DFT results

Li₂ScMnSe₄ in P2/m, neutral Mn-site vacancy, 32-site supercell, all Δμ = 0 relative to the elemental phases by DFT-PBEsol → formation enthalpy 1.54 eV
Co2NiAg in P4/mmm, Al substituting for Ni, 1 in 8 by PET-OMat-S (machine-learned potential) → ΔE_sub -0.98 eV
Ba2ZrMnO6 in Fm-3m by LDA+U (remark: not the ground state; doubtful) → directional harmonic mean hole mass ⟨1/mh*⟩⁻¹ 1.180 m0
CaAuBi₂ in P4/nmm, (100) facet, 11.7 Å thick layer by HISS (remark: doubtful: it includes the strain energy of another functional's geometry) → surface energy γ 0.50 J/m²
Fe2Pt3 in Fdd2, (010) surface, 6.5 Å film by DFT-PBEsol → density of states N(E) averaged over approximately EF ± 0.2 eV 0.806 states/eV per atom, spin polarisation in the vicinity of the Fermi level -37.85 %, largest atomic spin magnetic moment 3.218 Bohr magnetons
Ra2CuPoO6 in Fm-3m, Br substituting for Po, 1 in 4 by DFT-r2SCAN → density of states N(E) averaged over approximately EF ± 0.4 eV 0.256 states/eV per atom
HgInTeI in P3m1 by r²SCAN+rVV10 → atomic volume 36.4 Å3/atom
SrInSn₄ in Immm, neutral In-site vacancy, 24-atom supercell by DFT-HSE06 → density of states N(E) averaged over approximately EF ± 0.4 eV 0.347 states/eV per atom
Hf₂Ta₂Se₇Te in Pm, substitutional Cl impurity at the Se site (site 5 of 7), 1 out of 14 by r²SCAN+D3(BJ) → ΔE_sub -0.53 eV
Cd₂HgS₃ in Cm, neutral Cd-site vacancy (site 2 of 4), 36-atom supercell by DFT-r2SCAN (remark: doubtful: the moment doesn't fit the electron count, so bands are partly filled on this k-mesh) → calculated largest eigenvalue gap in the neighborhood of the Fermi level 1.082 eV, calculated occupied-unoccupied gap 0.000 eV
Mg9In4 in I4/m, Au substituting for Mg (site 3 of 3), 1 in 27 by DFT-r2SCAN → density of states N(E) averaged over approximately EF ± 0.4 eV 0.357 states/eV per atom
Na6AsPS8 in Pm by TPSS → R(589 nm) 11.96 %, real part of the complex refractive index at 589 nm 2.058, optical extinction coefficient at a wavelength of 589 nm 0.000, real part of the complex refractive index at 193 nm 2.335, optical extinction coefficient at a wavelength of 193 nm 0.973
CoPdSi₄ in R-3m, (11-20) facet, 7.7 Å thick layer by DFT-PBEsol → density of states N(E) averaged over approximately EF ± 0.2 eV 0.412 states/eV per atom
Y₃Sc₃RuBi₂ in P31m, substitutional Cd impurity at the Bi site, 1 out of 6 by DFT-r2SCAN (remark: doubtful: the average over energy may be far from the value at the Fermi level itself, and can even change the other way) → density of states N(E) averaged over approximately EF ± 0.4 eV 0.865 states/eV per atom
Ta8Pd in I4/mmm, (100) surface, 4.8 Å film by EAM (force field) → surface energy γ 2.49 J/m²
Y2CBr2 in R-3m, sheet, 3 layers by HSEsol+SOC → VBM depth below vacuum 6.17 eV
CsCl-type PdIn, substitutional Sb impurity at the Pd site, 1 out of 16 by DFT-r2SCAN → a-axis length 3.301 Å, ⟨d⟩ from the doped site to its 8 NNs 3.012 Å, per-atom volume change ΔV/V0 3.151 %
Mg₂FeO₄ in I4₁/amd, neutral Fe-site vacancy, 28-atom supercell by DFT-r2SCAN → average outward displacement of the defect's nearest neighbors 0.357 Å, maximum change in position of a host atom 0.357 Å
Ba₂ZrCrO₆ in Fm-3m, substitutional In impurity at the Cr site, 1 out of 4 by DFT-r2SCAN → a-axis length 8.184 Å, ⟨d⟩ from the doped site to its 6 NNs 2.106 Å, per-atom volume change ΔV/V0 3.079 %
NaFeGe₂O₆ in C2/c, (001) facet, 10.5 Å thick layer by MS1 (remark: not the ground state; doubtful: it includes the strain energy of another functional's geometry) → surface energy γ 1.10 J/m²
Ge₃SSeTe in Cm by rev-vdW-DF2 → average electron effective mass 0.16 m0
MnNiCu₂ in I-4m2 by PET-OMat-S (machine-learned potential) → Voigt–Reuss–Hill shear modulus 61.00 GPa, Hill-averaged Young's modulus 159.4 GPa, elastic constant C11 182.1 GPa, elastic constant C12 117.7 GPa, elastic constant C13 114.7 GPa, elastic constant C33 181.6 GPa
TaNbPt₁₄ in P4/mmm, neutral Pt-site vacancy (site 5 of 5), 32-atom supercell by DFT-r2SCAN → density of states N(E) averaged over approximately EF ± 0.4 eV 0.781 states/eV per atom
Zr₂Al₃ in Fdd2, (100) facet, 11.9 Å thick layer by DFT (LDA) → density of states N(E) averaged over approximately EF ± 0.2 eV 0.692 states/eV per atom
Ta5Ru3 in P4/mmm by DFT-PBEsol → density of states N(E) averaged over approximately EF ± 0.2 eV 1.077 states/eV per atom
LaIr₆Sn₄ in P-6m2, neutral Sn-site vacancy (9-fold site), 33-site supercell, all Δμ = 0 relative to the elemental phases by DFT-PBEsol → formation enthalpy 1.52 eV
Pt3Au in Pmmm, neutral Pt vacancy (next to 4 Au and 8 Pt), 32-atom cell, Pt-rich by r²SCAN+SOC (remark: doubtful: it includes the strain energy of another functional's geometry) → formation enthalpy 0.76 eV
SnAsTe3, sheet by DFT-r2SCAN → a-axis length 4.132 Å, thickness t measured between outermost atomic centres 7.136 Å
Hf₂TiS₅Se, substitutional Sb impurity at the Hf site (next to 6 S) in a sheet, 16.7% Sb doping by DFT-HSE06 (remark: doubtful) → total spin magnetic moment of the cell 1 Bohr magnetons
Zr₂GaC in R-3m, (11-20) facet, 4.9 Å thick layer by DFT-r2SCAN → calculated energy gap 0.00 eV
ZrIrCuAl in F-43m, (110) facet, 6.6 Å thick layer by DFT-r2SCAN → density of states N(E) averaged over approximately EF ± 0.2 eV 0.569 states/eV per atom
CrGaB₂O₆ in R-3, substitutional H impurity at the O site, 1 out of 24 by EV93 → total spin magnetic moment of the cell 13 Bohr magnetons, largest atomic spin magnetic moment 3.590 Bohr magnetons